With RPA@PBEsol//r²SCAN+rVV10, we obtain for NH2 on clean Ta-terminated θ-TaN(0001) (coverage 1.12 per nm², intact) (remark: not checked against measurements; the surface is metastable, as it has a lower form; at best metastable, as a reacted form is lower in r2SCAN+rVV10) an adsorption energy E_ads (negative = exothermic) of -4.26 eV. With RPBE//rev-vdW-DF2, we obtain for SiF3N(CH3)2(ads) on HfSi(210) (Si-term., b < c < a) (remark: the same calculation in rev-vdW-DF2 missed its lab check) an E_ads (negative if bound) of 0.16 eV and a formation energy referenced to gas-phase CH4, NH3, SiH4, HF and H2 of -1.48 eV. With rev-vdW-DF2//r²SCAN+rVV10, we obtain for clean InP(110) with adsorbed B2H6 (coverage 0.68 per nm², intact) (remark: the same calculation in r2SCAN+rVV10 missed its lab check) an adsorption energy E_ads (negative = exothermic) of -0.33 eV. With optB88-vdW//rev-vdW-DF2, we obtain for Ru(tmm)(CO)3 adsorbed on Ru(0001) precovered with 3.8 NH per nm² (1.59 nm² cell, tmm: trimethylenemethane) (remark: the same calculation in rev-vdW-DF2 missed its lab check on clean surfaces; an adsorbed state may be short-lived) an E_ads (negative if bound) of -2.68 eV and a coverage-induced change in adsorption energy from the clean surface (positive if weaker) of 0.54 eV. Calculations on GeH4 adsorbed on fluorinated β-Ga2O3(010), with 2.9 terminal F and 8.7 bridging F per nm² (coverage 0.73 per nm², intact) with RPBE-D3//r²SCAN+rVV10 (remark: not checked against measurements; the surface is metastable, as it has a lower form) yield an adsorption energy E_ads (negative = exothermic) of -0.48 eV. Calculations on EtOH adsorbed on bare amorphous InGaZnO4 (coverage 0.86 per nm², intact) with ωB97M-V//r²SCAN+rVV10 (remark: not checked against measurements; one small patch, and a learned potential made the glass) yield an adsorption energy E_ads (negative = exothermic) of -1.68 eV. With rev-vdW-DF2, we obtain for clean TaC(100) with adsorbed AlCl3 (coverage 0.78 per nm², intact) (remark: the same calculation in r2SCAN+rVV10 missed its lab check; counts from the monomer, though the vapour can be largely dimers) an adsorption energy E_ads (negative = exothermic) of -2.65 eV. With r²SCAN+rVV10, we obtain for ZnEt2 adsorbed on β-Si3N4(0001) with 6.0 OH and 6.0 NH per nm² (coverage 0.67 per nm², intact) (remark: not checked against measurements; the surface is metastable, as it has a lower form) an adsorption energy E_ads (negative = exothermic) of -0.63 eV. With rev-vdW-DF2//r²SCAN+rVV10, we obtain for 1,3-dimethylimidazol-2-ylidene adsorbed on hydroxylated α-Al2O3(0001), with 15.3 bridging OH per nm² (coverage 0.73 per nm², intact) (remark: not checked against measurements) an adsorption energy E_ads (negative = exothermic) of -0.86 eV. With rev-vdW-DF2, we obtain for SiMe2Cl2 adsorbed on bare TiN(100) (coverage 0.86 per nm², intact) (remark: the same calculation in r2SCAN+rVV10 missed its lab check; partly dissociated, with a bond stretched by over 18%; at best metastable, as a reacted form is lower in r2SCAN+rVV10) an adsorption energy E_ads (negative = exothermic) of -1.32 eV. Calculations on adsorbed CH4 on Si-terminated tetragonal WSi2(112) with r²SCAN+rVV10//rev-vdW-DF2 (remark: the same calculation in rev-vdW-DF2 missed its lab check) yield an E_ads (negative if bound) of -0.15 eV. Calculations on SiCl4 on the (0001) surface of cobalt with RPBE//rev-vdW-DF2 (remark: the same calculation in rev-vdW-DF2 missed its lab check) yield an E_ads (negative if bound) of 0.33 eV and a formation energy w.r.t. HCl(g) + SiH4(g) + H2(g) of -2.42 eV. Calculations on Al(CH3CH(CH2)CH3)2(EtCp) adsorbed on Al-terminated RuAl(100) with RPBE//rev-vdW-DF2 (remark: the same calculation in rev-vdW-DF2 missed its lab check) yield an E_ads (negative if bound) of 0.08 eV and an E_f [reference phases: Al(s), CH4(g), H2(g)] of 14.57 eV. Calculations on N2 adsorbed on Al/Co-terminated CoAl(110) with rev-vdW-DF2 (remark: this method missed its lab check) yield an E_ads (negative if bound) of -0.94 eV and a formation energy w.r.t. NH3(g) + H2(g) of 0.74 eV. With optB88-vdW//rev-vdW-DF2, we obtain for cyclo[CH(CH2CH3)CH2CH2CH2CH2]* on Al/Ni-terminated NiAl(110) (remark: the same calculation in rev-vdW-DF2 missed its lab check) an E_ads (negative if bound) of -0.68 eV and a formation energy w.r.t. CH4(g) + H2(g) of 3.98 eV. With r²SCAN+rVV10//rev-vdW-DF2, we obtain for SiF3N(CH3)2 on Ni-terminated δ-Ni2Si(100), indexed with b < a < c (remark: the same calculation in rev-vdW-DF2 missed its lab check) an E_ads (negative if bound) of -1.36 eV and a formation energy referenced to gas-phase CH4, NH3, SiH4, HF and H2 of -4.01 eV. With ωB97M-V//r²SCAN+rVV10, we obtain for NiCp2 adsorbed on Si(100)-(2×1), with one H on each dimer atom (coverage 0.85 per nm², intact) (remark: not checked against measurements; at best metastable, as a reacted form is lower in r2SCAN+rVV10) an adsorption energy E_ads (negative = exothermic) of -0.60 eV. Calculations on MoOCl4 adsorbed on α-quartz SiO2(0001) with 9.7 geminal silanols per nm² (coverage 0.70 per nm², intact) with RPA+rSE@PBEsol//r²SCAN+rVV10 (remark: not checked against measurements) yield an adsorption energy E_ads (negative = exothermic) of -0.83 eV. Calculations on NH3 on free-standing single-layer h-BN (coverage 0.74 per nm², intact) with r²SCAN+rVV10 (remark: not checked against measurements) yield an adsorption energy E_ads (negative = exothermic) of -0.15 eV. With ωB97M-V//r²SCAN+rVV10, we obtain for hexafluoroacetylacetone (enol) adsorbed on 4H-SiC(0001), with one OH on each top Si atom (coverage 1.02 per nm², intact) (remark: not checked against measurements; an idealized termination) an adsorption energy E_ads (negative = exothermic) of -0.72 eV. With optB88-vdW//rev-vdW-DF2, we obtain for SiH2F2 adsorbed on Mo(110) (remark: the same calculation in rev-vdW-DF2 missed its lab check; some starts fell apart, so it may be short-lived) an E_ads (negative if bound) of -1.97 eV and a formation energy w.r.t. HF(g) + SiH4(g) + H2(g) of -4.56 eV. With HSE06-D3//r²SCAN+rVV10, we obtain for C2H6 over fluorinated m-HfO2(001) (7.6 F_br per nm²) (coverage 0.95 per nm², intact) (remark: not checked against measurements; one of several forms of this termination; the surface is metastable, as it has a lower form) an adsorption energy E_ads (negative = exothermic) of -0.41 eV. With rev-vdW-DF2//r²SCAN+rVV10, we obtain for SiMe4 adsorbed on AlN(0001), with NH2 on three in four of the top Al atoms and NH3 on the rest (coverage 1.00 per nm², intact) (remark: not checked against measurements; the slab has an unscreened polarization field) an adsorption energy E_ads (negative = exothermic) of -0.31 eV. Calculations on Cl(ads) on CoSi2(111) (Si termination, Co precoverage 2.7 nm⁻²) (1.12 nm² cell) with optB88-vdW//rev-vdW-DF2 (remark: the same calculation in rev-vdW-DF2 missed its lab check on clean surfaces) yield an E_ads (negative if bound) of -3.31 eV and a coverage-induced change in adsorption energy from the clean surface (positive if weaker) of -0.15 eV.